amorphous HfO2 with 6.7 OH per nm², reaction SiMe3Cl → SiMe3* + Cl* (SiMe3Cl = chlorotrimethylsilane), 1.19 nm² cell by r²SCAN+rVV10 (remark: one patch of a glass that a learned potential made) -> Bader charge of the reacting Hf atom at the transition state 2.68 e, Bader charge of the reacting O atom at the transition state -1.37 e, Bader charge of the reacting Si atom at the transition state 2.95 e, Bader charge of the reacting Cl atom at the transition state -0.77 e
α-cristobalite SiO2(101) with 4.9 single silanols per nm², reaction O-HfCl3* + OH → O-HfCl2(OH)* + Cl (ligand's substitution by a radical; following O-H* + HfCl4 → O-HfCl3* + HCl; the grafted Hf is bonded to one O and one OH of the surface), 1.63 nm² cell by r²SCAN+rVV10 (remark: the saddle may be that of another motion) -> Bader charge of the reacting Hf atom at the transition state 2.61 e, Bader charge of the reacting Cl atom at the transition state -0.12 e, Bader charge of the reacting O atom at the transition state -1.24 e